Simulation summary

[rev-vdW-DF2] Cp adsorbed on Al-terminated γ-TiAl(110): shortest bond from adsorbate C to surface Al = 2.31 Å, longest C-C bond length within the adsorbate = 1.44 Å
[rev-vdW-DF2] CH3N(CH3)CH2CHCH2 adsorbed on Al-terminated θ-CuAl2(001): shortest bond from adsorbate C to surface Al = 2.05 Å, shortest bond from adsorbate N to surface Al = 2.14 Å, longest C-C bond length within the adsorbate = 1.55 Å, longest C-N bond length within the adsorbate = 1.51 Å